DFT results

Crystal & Space group & System & Theory & Remark & Theoretical gap between filled and empty levels [eV] \\
\hline
SrSn$_{4}$Se$_{5}$ & C2/m, monoclinic & P-for-Se substitution (site 2 of 3), 1 in every 15 substituted & HSE06 & - & 0.000 \\
Cu2CdSnTe4 & I-42m & Co substituting for Cu, 1 in 8 & r2SCAN & doubtful: the moment doesn't fit the electron count, so bands are partly filled on this k-mesh & 0.000 \\